Simulation summary

DFT (LDA) predicts that Li4HF3 (Pm-3m, cubic) (uniaxial [111] strain of +0.75%) has a direction-averaged hole mass m_h (harmonic mean) of 1.834 m_e, an E(ε) − E(0) of -0.009 meV/atom and a uniaxial stress (+ tensile, − compressive) of 1.067 GPa.

DFT-PBEsol predicts that LaHfBiO6 (P312, trigonal) (remark: doubtful) has a direction-averaged hole mass m_h (harmonic mean) of 3.575 m_e.